{"compound": "rubidium silver zirconium selenide (Rb₂Ag₂ZrSe₄)", "space_group": "C222, No. 21", "system": "P = 2 GPa", "method": "GGA-PBEsol", "strong-absorption edge at α = 10 × 10⁴ cm⁻¹ [eV]": 2.504, "reflectivity at 589 nm [%]": 26.32, "n(589 nm)": 3.100, "imaginary refractive index (589 nm)": 0.136, "n(193 nm)": 2.143, "imaginary refractive index (193 nm)": 1.409}
{"compound": "barium molybdenum nitride (Ba₃MoN₃)", "space_group": "Cmcm, No. 63", "method": "HSE", "remark": "doubtful: it includes the strain energy of another functional's geometry", "ΔEf [eV per atom]": -0.71}
{"compound": "strontium manganese fluoride (SrMn₂F₆)", "space_group": "P3̄1m, No. 162", "method": "PET-OMat-S (machine-learned potential)", "V/N [A^3/atom]": 15.9}
{"compound": "Co₃NiCu₂ intermetallic", "space_group": "P4mm, No. 99", "system": "(001)-plane biaxial strain: +0.5%", "method": "EAM (force field)", "elastic strain energy [meV atom⁻¹]": 0.260, "direction-averaged in-plane stress σip (positive for tension) [GPa]": 0.738}
{"compound": "C6H5IN2", "space_group": "P-1", "method": "PET-MAD-S 1.6+D3(BJ) (machine-learned potential)", "arithmetic mean of the Voigt and Reuss shear moduli [GPa]": 8.43, "VRH Young's modulus [GPa]": 20.39, "Poisson's ratio νH in the Hill approximation": 0.210}
{"compound": "tungsten cobalt silicide (WCo₃Si₄)", "space_group": "R3, No. 146", "method": "GFN1-xTB (tight binding)", "V/N [A^3/atom]": 13.0}
{"compound": "V₂Pt₃ intermetallic", "space_group": "Immm, No. 71", "system": "P = 1.5 GPa", "method": "LDA", "density of electronic states g(E) within roughly 0.2 eV on either side of the Fermi level [states/eV per atom]": 0.835}
{"compound": "V₂Fe₃Al intermetallic", "space_group": "P4/mmm, No. 123", "method": "LDA", "magnetization M [μ_B/atom]": 0.10}
{"compound": "lutetium indium telluride (LuInTe₃)", "space_group": "Cmc2₁, No. 36", "method": "r2SCAN+D3(BJ)", "conduction-band effective mass [m0]": 0.31}
{"compound": "BrIKRb", "space_group": "P4/mmm, No. 123", "method": "LDA", "lowest zone-centre optic mode frequency (negative when imaginary) [cm-1]": 26.88}
{"compound": "TiCo₆Al₆ intermetallic", "space_group": "Immm, No. 71", "system": "(001)-plane biaxial strain: +1%", "method": "SevenNet-l3i5 (machine-learned potential)", "V/N [A^3/atom]": 13.0}
{"compound": "HfS₂Se₄Zr₂", "space_group": "P3m1, No. 156", "system": "(0001)-plane biaxial strain: -1.5%", "method": "rev-vdW-DF2", "elastic strain energy [meV atom⁻¹]": 4.982, "direction-averaged in-plane stress σip (positive for tension) [GPa]": -2.041}
{"compound": "BaN₂O₈Si", "space_group": "C2/m, No. 12", "method": "GGA-PBEsol", "remark": "doubtful", "hole eff. mass (directional harmonic avg.) [m0]": 2.076}
{"compound": "hafnium tantalum niobium sulfide (HfTaNb₂S₈)", "space_group": "C2/m, No. 12", "system": "(100)-plane biaxial strain: +3%", "method": "EV93", "density of electronic states g(E) within roughly 0.4 eV on either side of the Fermi level [states/eV per atom]": 0.431}
{"compound": "orthorhombic SrSnO3", "space_group": "Pnma", "method": "LDA", "conduction-band effective mass [m0]": 0.39}
{"compound": "calcium magnesium vanadium oxide (CaMgV₄O₁₀)", "space_group": "Amm2, No. 38", "method": "r²SCAN", "length of lattice vector a [Å]": 11.14, "b-axis length [Å]": 3.694, "c-axis lattice parameter [Å]": 10.44, "calculated density [g/cm³]": 3.311, "nearest-neighbor distance averaged over all atoms [Å]": 1.812}
{"compound": "MnCo₂Al₄ intermetallic", "space_group": "R3̄m, No. 166", "method": "LDA", "density of electronic states g(E) within roughly 0.2 eV on either side of the Fermi level [states/eV per atom]": 0.448, "spin polarisation near the Fermi level [%]": -18.27, "maximum local spin moment [μB]": 2.494}
{"compound": "O", "space_group": "I4/mmm, No. 139", "method": "vdW-DF2", "density of electronic states g(E) within roughly 0.2 eV on either side of the Fermi level [states/eV per atom]": 0.485, "average Fermi velocity [10⁵ m/s]": 4.624}
{"compound": "Ti3GaC2", "space_group": "P63/mmc", "method": "r²SCAN", "density of electronic states g(E) within roughly 0.4 eV on either side of the Fermi level [states/eV per atom]": 0.277}
{"compound": "chromium tungsten silicide (Cr₆WSi)", "space_group": "Pm3̄, No. 200", "method": "r²SCAN", "bulk elastic modulus [GPa]": 265}
{"compound": "La₁₀Ag₈ZnPt intermetallic", "space_group": "I4/mmm, No. 139", "method": "GGA-PBEsol", "density of electronic states g(E) within roughly 0.4 eV on either side of the Fermi level [states/eV per atom]": 1.021}
{"compound": "potassium uranium copper telluride (KUCuTe₃)", "space_group": "Cmcm, No. 63", "method": "GGA-PBEsol", "V/N [A^3/atom]": 30.5}
{"compound": "C6N6O3", "space_group": "P21", "method": "r2SCAN+D3(BJ)", "remark": "doubtful", "hole eff. mass (directional harmonic avg.) [m0]": 7.977}
{"compound": "Ba2PdNiSb2", "space_group": "P-6m2", "system": "+2.4% biaxial strain in the (0001) plane", "method": "GGA-PBEsol", "magnetization M [μ_B/atom]": 0.07}